Simulation summary

| crystal | symmetry | system | theory | remark | result |
|---|---|---|---|---|---|
| hcp Fe | P63/mmc | +2.25% biaxial strain in the (10-10) plane | PBEsol | doubtful | electronic density of states near the Fermi level (within about 0.2 eV) 1.331 states/eV per atom; ⟨vF⟩ 3.465 10⁵ m/s |
| WNi | P4/mmm | -2.4% biaxial strain in the (001) plane | PBEsol | doubtful: the average over energy may be far from the value at the Fermi level itself, and can even change the other way | electronic density of states near the Fermi level (within about 0.2 eV) 1.020 states/eV per atom |